DFT results

According to r²SCAN, PtSrTeO6 (space group P312, No. 149) has a highest phonon frequency of 689 cm-1, a highest longitudinal phonon frequency at gamma of 684 cm-1, a mean phonon frequency of 380 cm-1, a Debye temperature of the mean phonon frequency of 730 K, a widest phonon gap of 136 cm-1 and a zero point energy of 70.8 meV/atom. At the r²SCAN level, ZnSiAs2 (space group R3m, No. 160) (remark: may be too low, without LO-TO splitting) shows a highest phonon frequency of 440 cm-1. At the r²SCAN+rVV10 and r²SCAN level, InLa5Te8 (space group I-4, No. 82) shows a largest longitudinal e of 0.32 C/m², a largest longitudinal d of 7.4 pC/N, a largest shear d of 13.4 pC/N, a size of hydrostatic d of 0.0 pC/N, a largest longitudinal g of 33.7 mV m/N and a largest thickness coupling k2 of 0.6 %. According to r²SCAN + spin-orbit coupling, holes in AuCsS (space group Cmcm, No. 63) has a highest power factor over relaxation time (300 K) of 6.1 ×10¹⁰ W/(m K² s), a highest power factor over relaxation time (600 K) of 18 ×10¹⁰ W/(m K² s) and a highest power factor over relaxation time (900 K) of 29 ×10¹⁰ W/(m K² s).